r2SCAN run on TlO3Cl [R3m] finished: atomic volume = 17.1 A^3/atom
r2SCAN run on MgY2HfO6 [P21/c], substitutional phosphorus impurity at the oxygen site (P_O) (site 3 of 3), substituted fraction x = 1/24 (remark: doubtful: two programs disagree under PBEsol) finished: energy of substitution = 8.11 eV
r2SCAN run on TaMoS4 [R3m], substitutional bismuth impurity at the tantalum site (Bi_Ta), substituted fraction x = 1/4 finished: density of electronic states g(E) within roughly 0.4 eV on either side of the Fermi level = 0.187 states/eV per atom
optB88-vdW run on ScRh6As4 [P-6m2] finished: density of electronic states g(E) within roughly 0.4 eV on either side of the Fermi level = 0.548 states/eV per atom
HISS run on CoIrPt4Al8 [C2/m] (remark: doubtful: it includes the strain energy of another functional's geometry) finished: alloy formation enthalpy from the R-3m parent compounds CoPt2Al4 and IrPt2Al4 = 3.964 meV/atom
PBEsol run on CrAsTe [Pca21] finished: lowest zone-centre optic mode frequency (negative when imaginary) = 81.35 cm⁻¹
HSE06 run on Ti5Mo3 [Pmm2], substitutional manganese impurity at the titanium site (Mn_Ti) (site 1 of 4), substituted fraction x = 1/20 finished: energy of substitution = 1.96 eV
r2SCAN run on Ga3AlAs4 [P21], Ge substituting for Ga (site 3 of 3), 1 in 12 finished: a-axis lattice constant = 6.977 angstrom, unit-cell parameter b = 6.983 angstrom, c-axis length = 6.973 angstrom, ⟨d⟩ from the doped site to its 4 NNs = 2.555 angstrom, relative variation of the volume per atom = 0.592 %
r2SCAN run on MgPb4Se5 [C2/m], (100) surface, 12.2 Å film finished: E_vac − E_CBM = 3.29 eV
PBEsol run on Mg2Ta2O7 [P-1] finished: CBM effective mass = 1.44 m0
HSEsol run on TiAlV2C4 [C2/m], (010) surface, 5.9 Å film (remark: doubtful: it includes the strain energy of another functional's geometry) finished: surface energy σ = 3.29 J/m²
MS-PBEl run on Mg2La3Pt2AuIn [Amm2], neutral lanthanum self-interstitial (La_i), 36-atom cell, chemical potentials of the pure elements (remark: doubtful: it includes the strain energy of another functional's geometry) finished: E_f = 2.94 eV
PET-OMat-S (machine-learned potential) run on ordered Hf0.5Zr0.25Ti0.25S2 [Pm] (remark: doubtful: it includes the strain energy of another functional's geometry) finished: heat of formation = -1.49 eV per atom
r2SCAN+rVV10 run on MgMnF4 [P21/c], substitutional bromine impurity at the fluorine site (Br_F) (next to 1 Mg and 2 Mn), substituted fraction x = 1/24 finished: calculated largest eigenvalue gap in the neighborhood of the Fermi level = 3.534 eV, calculated energy of the lowest unoccupied state relative to the highest occupied state = 3.534 eV
HSE06 run on CaZn2Si2 [I4/mmm], substitutional aluminum impurity at the silicon site (Al_Si), substituted fraction x = 1/10 finished: energy of substitution = -0.05 eV
PBEsol+D3(BJ) run on ordered In0.375Ga0.5Al0.125As [Cm], neutral indium self-interstitial (In_i), 32-atom simulation cell finished: calculated energy of the lowest unoccupied state relative to the highest occupied state = 0.000 eV
r2SCAN run on YNi4Sb2 [P42/mnm] finished: density of electronic states g(E) within roughly 0.4 eV on either side of the Fermi level = 0.755 states/eV per atom
HSE06 run on Sc3RuAg2 [P4/mmm] (remark: doubtful: it includes the strain energy of another functional's geometry) finished: heat of formation = -0.50 eV per atom
PBEsol run on VGa2O4 [Imma], neutral gallium monovacancy (v_Ga) (4-fold site), 28-atom simulation cell (remark: doubtful: this method may have relaxed the cell to another structure than the given one) finished: density of electronic states g(E) within roughly 0.4 eV on either side of the Fermi level = 0.448 states/eV per atom, largest local magnetic moment (spin contribution) = 1.455 μB
HSE06 run on Mg3Ti5BiO15 [P1], far pair finished: a-axis lattice constant = 7.091 angstrom, unit-cell parameter b = 9.262 angstrom, c-axis length = 9.348 angstrom, minimum distance between the two bismuth atoms = 4.382 angstrom
BLYP run on C15 NbCr2, substitutional germanium impurity at the chromium site (Ge_Cr), substituted fraction x = 1/16 (remark: doubtful: it includes the strain energy of another functional's geometry) finished: energy of substitution = -0.51 eV
HSE06 run on Ba2AlTe4 [P21/m], neutral tellurium monovacancy (V_Te) (site 3 of 3), 28-atom cell, chemical potentials of the pure elements (remark: doubtful: it includes the strain energy of another functional's geometry) finished: E_f = 0.65 eV
HISS run on ZrAuAl2 [Cmcm], (001) surface plane, 13.4 Å slab finished: density of electronic states g(E) within roughly 0.2 eV on either side of the Fermi level = 0.543 states/eV per atom
SOGGA run on Pb6Se5 [C2/m], Bi substituting for Pb (site 2 of 2), 1 in 18 (remark: doubtful: it includes the strain energy of another functional's geometry) finished: energy of substitution = 0.72 eV